## PbCl2-type calcium fluoride, O substituting for F, on the 4c site with fractional coordinates (0.48, 0.25, 0.84)
DD-RSH-CAM results
double donor level (2+/+) above E_v: 3.12 eV
double donor level (2+/+) below E_c: 10.51 eV
donor level (+/0) above E_v: 4.03 eV
donor level (+/0) below E_c: 9.60 eV
acceptor level (0/−) above E_v: 7.41 eV
acceptor level (0/−) below E_c: 6.21 eV

## wurtzite CdSe in P63mc, interstitial Cd
r²SCAN+rVV10 with HSE06 band edges results
remark: further charges may be stable
double donor level (2+/+) above E_v: 1.33 eV
double donor level (2+/+) below E_c: 0.26 eV
donor level (+/0) above E_v: 1.56 eV
donor level (+/0) below E_c: 0.02 eV

## ZB gallium arsenide, complex formed by Te substituting for As and an As antisite on the Ga site
r2SCAN meta-GGA results
remark: at or just beyond a band edge in HSE06
double donor level (2+/+) above E_v: -0.13 eV

## sapphire (aluminum oxide), complex formed by N substituting for O and Ga substituting for Al
HSE06 hybrid DFT results
remark: Ga_Al–N_O(+4) may not be converged
transition level (4+/3+) above E_v: 0.27 eV
transition level (4+/3+) below E_c: 7.84 eV

## Sc2S3 in Fddd, Zr on Sc's site, site 16g at 0.12 0.12 0.04
r²SCAN with HSE06 band edges results
remark: further charges may be stable
donor level (+/0) above E_v: 1.97 eV
donor level (+/0) below E_c: 0.02 eV

## pyrite-type MgSe2 in Pa-3, No. 205, I substituting for Se
r²SCAN with HSE06 band edges results
donor level (+/0) above E_v: 0.94 eV
donor level (+/0) below E_c: 1.70 eV
acceptor level (0/−) above E_v: 1.66 eV
acceptor level (0/−) below E_c: 0.97 eV

## α-dibismuth trimolybdenum dodecaoxide, vacancy on the O sublattice, 4e Wyckoff site, (x, y, z) = (0.3, 0.03, 0.91)
HSE06 hybrid DFT results
remark: further charges may be stable
double donor level (2+/+) above E_v: 2.33 eV
double donor level (2+/+) below E_c: 1.36 eV

## sinoite (disilicon dinitride oxide), complex formed by an O antisite on the N site and an O antisite on the N site
PBE0 results
remark: the host may rearrange around O_N–O_N(0)
transition level (2+/0) above E_v: 3.52 eV

## ordered In0.25Al0.75P in P-43m, No. 215, P antisite on the Al site
r²SCAN with HSE06 band edges results
double donor level (2+/+) above E_v: 1.16 eV
double donor level (2+/+) below E_c: 1.24 eV
donor level (+/0) above E_v: 1.51 eV
donor level (+/0) below E_c: 0.90 eV
acceptor level (0/−) above E_v: 2.05 eV
acceptor level (0/−) below E_c: 0.36 eV

## silicon diselenide (SiSe2) in I-42d, No. 122, Al substituting for Si
HSE06 hybrid DFT results
remark: further charges may be stable
acceptor level (0/−) above E_v: 0.34 eV
acceptor level (0/−) below E_c: 2.93 eV

## anti-CdCl2-type caesium oxide, Tm substituting for Cs
DD-RSH-CAM results
remark: further charges may be stable; 4f levels left out
double donor level (2+/+) above E_v: 1.75 eV
double donor level (2+/+) below E_c: 1.69 eV
donor level (+/0) above E_v: 3.06 eV
donor level (+/0) below E_c: 0.37 eV

## LiSbF6 in R-3, Li vacancy
r²SCAN with HSE06 band edges results
remark: further charges may be stable
acceptor level (0/−) above E_v: 2.87 eV
acceptor level (0/−) below E_c: 4.90 eV

## Ag1 Al1 Se4 Zn2 in I-42m, No. 121, Zn antisite on the Ag site
r²SCAN with HSE06 band edges results
donor level (+/0) above E_v: 2.19 eV
donor level (+/0) below E_c: 0.02 eV

## Cd3BeS4 in P-43m, N on S's site
HSE06 hybrid DFT results
triple donor level (3+/2+) above E_v: 0.42 eV
triple donor level (3+/2+) below E_c: 2.33 eV
double donor level (2+/+) above E_v: 0.63 eV
double donor level (2+/+) below E_c: 2.13 eV
transition level (+/−) above E_v: 0.79 eV
transition level (+/−) below E_c: 1.97 eV

## Bi4 In2 S9 in P-3c1, No. 165, interstitial H
r²SCAN+rVV10 with HSE06 band edges results
transition level (+/−) above E_v: 1.03 eV
transition level (+/−) below E_c: 0.23 eV

## Cu2ScInO4 in P-3m1, Zr on Sc's site
r²SCAN with HSE06 band edges results
remark: further charges may be stable
donor level (+/0) above E_v: 2.04 eV
donor level (+/0) below E_c: 0.07 eV